First-principles data

monoclinic PbSeO3 (lead selenite) (P21/m), (001) face, 12.8-Å-thick slab by HSE06@PBE -> VBM depth below vacuum 6.75 eV